Calculated properties

PBEsol on HSE06 geometries gives a defect pair of a Mg atom occupying a Si lattice site and a vanadium atom occupying a Si lattice site in 4H-SiC (4H polytype, charge +1, spin 1, on the hexagonal site of Si and the quasi-cubic site of Si, about Cs symmetry, nucleus: Si with 4 C at 1.85 to 1.88 Å, 1.85 Å from the atom with the most spin, mean of 2 alike) a net spin on the atom (in its Voronoi cell) of 0.008 electrons. r2SCAN on HSE06 geometries gives a Mo atom occupying a Zr lattice site (MoZr) in monoclinic ZrO2 in P21/c, #14 (charge +1, spin 1/2, about C1 symmetry, nucleus: Zr with 7 O at 2.03 to 2.28 Å, 3.32 Å from the atom with the most spin) a net spin on the atom (in its Voronoi cell) of 0.002 electrons. r2SCAN on HSE06 geometries predicts that a defect pair of a F atom occupying an O lattice site and a Nb atom occupying a Hf lattice site (FO–NbHf) in m-HfO2 (charge -1, spin 1/2, on the O site with 3 Hf at a mean 2.08 Å, about C1 symmetry, nucleus: Hf with 7 O at 2.08 to 2.25 Å, 3.21 Å from the atom with the most spin) (remark: this charge is never the stable one) has a net spin on the atom (in its Voronoi cell) of -0.051 electrons. PBEsol on HSE06 geometries gives Se on Si's site next to Sn on Si's site in diamond cubic Si in Fd-3m (charge +1, spin 1/2, about C3v symmetry, nucleus: Si with 4 Si at 2.36 Å, 5.81 Å from the atom with the most spin, mean of 6 alike) (remark: probably depends on the cell's size) a net spin on the atom (in its Voronoi cell) of 0.007 electrons.